Simulation summary

Q: What does r²SCAN+rVV10 with HSE06 band edges give for a substitutional F impurity at the Te site in skippenite (Bi₂TeSe₂)?
A: The transition level above valence band (+1/-1) is 0.82 eV and the transition level below conduction band (+1/-1) is 0.37 eV.

Task: estimate the HSE06 result for Al on Hf's site next to La on Zr's site in HfZrO4 [Pc] (an ordered alloy) (remark: the host may rearrange around Al_Hf–La_Zr(+1); a lower state of Al_Hf–La_Zr(+1) may be missing; Al_Hf–La_Zr(0) can rearrange into a lower defect; the host may rearrange around Al_Hf–La_Zr(0); Al_Hf–La_Zr can rearrange into a lower defect).
Answer: transition level above valence band (+1/0) 0.90 eV and transition level below conduction band (+1/0) 4.68 eV